Q: What does rev-vdW-DF2 give for the Ir(CH₂CHCH)(CO)₃* fragmentation step giving Ir(CO)₃* + CH₂CHCH* on an Ir(111) slab (remark: this method missed its lab check; the top lies below the separated reactants or products)?
A: The forward barrier Ea,fwd, referenced to the adsorbed reactant is -0.01 eV.

Task: estimate the r²SCAN result for BaRh₂Ge₂ [I4/mmm, no. 139] (after r2SCAN structural relaxation).
Answer: average Fermi velocity 6.34 ×10⁵ m/s

Task: estimate the rev-vdW-DF2 result for solid Ga2(tBu)2(NEtMe)2Cl2 (hypothetical molecular crystal built by substitution into the Al analogue's structure, P-421c, 4 f.u. per primitive cell).
Answer: mass density 1.417 g/cc, lattice constant a 11.980 Å and lattice constant c 14.395 Å

Q: What does r²SCAN give for an O atom (bonded to 3 Ga and 1 Zn; 3.07 Å from the defect) at interstitial H (charge -1; as a hydroxyl; nearest metals Ga at 2.4 Å, Zn at 2.5 Å, Zn at 2.5 Å, Ga at 2.8 Å and In at 3.0 Å) in amorphous indium gallium zinc oxide with an atomic ratio of In:Ga:Zn = 1:4:1 (remark: such values missed their lab check; a learned potential made the glass; it may ionize in a larger cell; metals trap two of the electrons, and in HSE06 such forms are almost never as stable as charge +1)?
A: The ¹⁷O quadrupolar coupling constant C_Q is 3.32 MHz and the quadrupole asymmetry parameter η is 0.31.

Task: estimate the HSE06 ΔSCF on r2SCAN+rVV10 geometries result for a C atom (bonded to 2 F, and to O and Al of the surface) of intact adsorbed CF2 on a-Al₂O₃ with OH coverage of 7.2 nm⁻² (adsorbate coverage of 0.90 per nm²) (remark: its lab check passed, but had no case like this; one small patch, and a learned potential made the glass; the surface is metastable, as it has a lower form; at best metastable, as a reacted form is lower; a bond of the surface opens).
Answer: C 1s binding energy (referenced to the vacuum level of the adsorbate-free surface, calibrated to one measured line) 294.49 eV

Q: What does HSE give for a Ge dangling bond (backed by two Ge and one O) with P in place of the Ge near the interface of HfO2 on Ge(001) (0.3 Å into the Ge from interface 2, the lower (001) face of Ge against HfO2) (remark: one site in one model; one charge is only metastable; this method missed its lab check)?
A: The 0/-1 CTL with respect to the VBM of Ge is 1.06 eV.

Task: estimate the PBEsol on r2SCAN geometries result for Cu migration by the vacancy mechanism in WSi2 [I4/mmm] (on Si's site, paired with a vacancy of Si) (remark: the same calculation in r2SCAN missed its lab check; may not be converged with the cell's size).
Answer: activation energy of diffusion at a fixed vacancy concentration 1.09 eV

Q: What does ωB97M-V//ωB97X-D3(BJ) give for the HfCl₂(OSiH₃)⁺ + Cl + 2e⁻ channel in electron ionization of gaseous HfCl₃(OSiH₃) (remark: not checked against measurements)?
A: The thermochemical threshold Eth(0 K) is 12.56 eV.

Q: What does rev-vdW-DF2 give for Si₃H₈ dissociation into SiH₃SiH₂ and SiH₃ on the Si-terminated (011) surface of IrSi (lattice axes b < a < c) (remark: this method missed its lab check; it probably has a faster way to split; only an estimate, as no saddle converged)?
A: The forward barrier Ea,fwd, referenced to the adsorbed reactant is 0.00 eV and the ETS relative to the gas-phase reactant is -0.60 eV.

Task: estimate the ωB97M-V/SMD//B3LYP-D4 result for the Si-Si cleavage reaction between F⁻(aq) and the SiHF₂-SiH₃ cluster model of silicon (plus 3 explicit H2O, etchant conc. 1 M, proceeding associatively) (remark: this method missed its lab check; in ωB97M-V/SMD it lies below a neighboring minimum, so is no barrier from that side).
Answer: free energy of TS4 (2 hydrogen transfers) relative to the isolated reactants at 25 °C 25.0 kJ mol⁻¹

Task: estimate the r²SCAN result for Cu [Fm-3m, no. 225] (under [100] uniaxial tensile stress).
Answer: effective elastic modulus of the slowest sound wave at tensile strain ε = 5% 11.4 GPa and effective elastic modulus of the slowest sound wave at tensile strain ε = 7.5% 4.4 GPa

Q: What does harmonic transition-state theory on rev-vdW-DF2 give for H atom transfer from adsorbed H₂O to the Si-terminated (112) surface of tetragonal MoSi₂, leaving OH* (remark: this method missed its lab check on barriers)?
A: The lg(k_fwd/s⁻¹) at 200 °C is 9.3, the lg(k_fwd/s⁻¹) at 300 °C is 9.7, the lg(k_fwd/s⁻¹) at 400 °C is 10.1, the log10(k_rev/s⁻¹) at 300 °C, per site at unit coverages is -2.8 and the log₁₀ of the surface reaction probability per collision from the gas phase at 300 °C is -2.0.

Task: estimate the r2SCAN+rVV10 result for 3L-WSe₂ with AbA/CaC/AbA stacking order (stacking listed bottom to top, anions in uppercase, symmetric dual-gate doping, electronic temperature 300 K, fixed atomic positions, step = top minus bottom vacuum potential, both extrapolated to the midplane between the outermost atoms) (remark: this method missed its lab check).
Answer: potential step ΔV at 3×10¹³ cm⁻² electron doping 0.0 mV

Task: estimate the RPBE at r2SCAN's lattice result for P on Si's site next to S on O's site in alpha-quartz SiO2 [P3221] (charge +1, C1 symmetry, atom: the defect's P, with 3 O and 1 S as neighbours).
Answer: highest single-atom vibrational wavenumber with all other atoms frozen 721 1/cm

Q: What does r2SCAN+rVV10 give for the 180° wall between polar domains on the (10-10) plane of wurtzite CuI (IDB* (zigzag) inversion domain wall, biaxial strain -3% normal to the polar axis)?
A: The mean Cu bond length inside a domain is 2.561 Å, the lav(Cu), domain wall is 2.622 Å and the mean Cu bond length at the transition state for domain-wall motion is 2.626 Å.

Task: estimate the r²SCAN result for the Σ5 (790)/(11 -3 0)[001] asymmetric tilt grain boundary in bcc Ta (remark: not checked against measurements).
Answer: Griffith work of fracture to the crystal's plain, relaxed surfaces 3.84 J/m² and bulk W_sep on the GB planes 5.42 J/m²

Task: estimate the rev-vdW-DF2//r2SCAN+rVV10 result for the reaction Si2H6(g) → SiH3* + SiH3* (dissociative adsorption) at the two atoms of one dimer (bare Ge and bare Ge) on 2×1-reconstructed Ge(001), otherwise Cl-terminated (2.56 nm² supercell) (remark: r2SCAN+rVV10 missed its lab check on barriers; the saddle may be that of another motion).
Answer: energy barrier measured from the adsorbed state 0.50 eV, TS energy vs. separated reactants -0.36 eV, Ea,rev 1.45 eV and energetic span of the reaction path (largest rise from any state to a later one) 0.50 eV

Task: estimate the r²SCAN result for substitutional W (WRh) in Rh [Fm-3m, no. 225] (remark: the same calculation in PBEsol missed its lab check).
Answer: isotropic elastic dipole (positive for lattice expansion) 3.3 eV

Q: What does LC-ωPBE-D3(BJ)/SMD//B3LYP-D4 give for the aqueous cleavage of the Si-O bond of Si(CH3)3-OSiH3 (a cluster model of a low-k organosilicate) by water (helped by H2SO4) (3 further explicit waters, etchant at 1 mol/L, its parts already together, associative path) (remark: this method missed its lab check; the change with temperature is unreliable)?
A: The log10 k (Eyring, per bond, k in s⁻¹, 80 °C, 1 M preassociated etchant) is -2.1 and the log10 k (Eyring, per bond, k in s⁻¹, 160 °C, 1 M preassociated etchant) is -0.9.

Task: estimate the r2SCAN+rVV10 result for the reaction N-H* + HfCl4 → N-HfCl3* + HCl at a full inhibitor layer of pivalic acid (bound by tBuCOOH + NH2* → C5H9O2* + NH3; 3.4 per nm²), less one molecule per cell, on a-Si₃N₄ with 4.3 NH₂/nm² and 4.3 NH/nm² (surface cell area 1.16 nm²) (remark: not checked against measurements; from a constrained structure, not a true saddle; its edge-sharing tetrahedra may be unusually reactive; one patch of a glass that a learned potential made; the slab has a lower form; the true top may be higher).
Answer: apparent activation energy relative to the separated reactants 0.49 eV, reaction barrier from the adsorbed state 1.88 eV and ΔETS = ETS(with inhibitor) − ETS(without inhibitor), best site on each surface 1.78 eV

Task: estimate the CCSD(T)//ωB97X-D3(BJ) result for the gas-phase reaction between RuO₄ and NH₃ yielding the addition product RuO₂(NH₂O)(OH) (remark: not checked against measurements).
Answer: ΔrH(298 K) 14.1 kJ mol⁻¹

Task: estimate the transition-state theory on RPBE//r2SCAN+rVV10 result for the reaction GeH2* → Ge* + H2(g) (elimination from an adsorbed fragment; the group's H leaves with one of its own H atoms) bridging neighbouring atoms of two dimers in one row (Si and Si) on clean Si(001)-(2×1) apart from the reaction site (2.36 nm² supercell) (remark: not checked against measurements; a state with two lone dangling bonds may have a lower, spin-polarized form).
Answer: lg(k/s⁻¹) at 400 °C 1.9, lg(k/s⁻¹) at 600 °C 4.6, lg(k/s⁻¹) at 800 °C 6.3 and lg(k/s⁻¹) at 1000 °C 7.5

Q: What does scalar-relativistic r2SCAN give for an isolated pair of neutral Ne and V atoms (lowest electronic state found, relative to the separate atoms) (remark: not checked against measurements; r2SCAN's free V atom has a configuration that isn't the lowest in CCSD(T))?
A: The E_int at R = 2.2 Å is 0.186 eV, the E_int at R = 2.4 Å is 0.089 eV and the E_int at R = 2.6 Å is 0.045 eV.

Task: estimate the r²SCAN result for Ga₂O₃ [C2/m, no. 12] (β-gallia structure, lattice parameters b < c < a, monoclinic angle 104°, uniaxially strained normal to the (001) plane, laterally clamped) (remark: past the first instability in r2SCAN).
Answer: relative change in volume ΔV/V0 under 10.5% tensile strain 10.5 %, relative change in volume ΔV/V0 under 11.2% tensile strain 11.3 %, relative change in volume ΔV/V0 under 11.6% tensile strain 11.6 % and relative change in volume ΔV/V0 under 12% tensile strain 12.0 %